DFT results

CaAg2La [Immm]
functional: HISS
calculated energy band gap: 0.0 eV

In2PdNi [P4/mmm, #123], strained +6.75% in shear between [001] and [100]
functional: DFT-HSE06
calculated energy band gap: 0.0 eV

Sr3CaH8 [I4/mmm, #139]
functional: DFT-HSE06
calculated energy band gap: 1.5 eV

Hf4AsSnN2 [P-6m2, #187]
functional: HISS
calculated energy band gap: 0.0 eV

MgRh5 [R32, #155]
functional: DFT-PBEsol
calculated energy band gap: 0.0 eV

Cu2InAlOSe3 [P1, #1]
functional: DFT-r2SCAN
calculated energy band gap: 0.2 eV

CsKGeCl6 [F-43m, #216]
functional: r2SCANh
calculated energy band gap: 3.4 eV

Cs5AgO2Te [P4/mmm, #123]
functional: DFT-HSE06
calculated energy band gap: 2.2 eV

Rb2ThAu2Se4 [C2/m, #12]
functional: mTASK
calculated energy band gap: 2.2 eV

ScAlN2 [P4/nmm, #129], under 4.5 GPa pressure
functional: SOGGA
remark: doubtful: the gap is so narrow that the bands may be crossed or inverted
calculated energy band gap: 0.0 eV

ScAlF6 [R-3]
functional: DFT-r2SCAN
calculated energy band gap: 7.6 eV

Ca4SSe3 [Cmmm, #65], (001)-plane biaxial strain: -3.6%, cell clamped out of plane
functional: DD-RSH-CAM
calculated energy band gap: 3.3 eV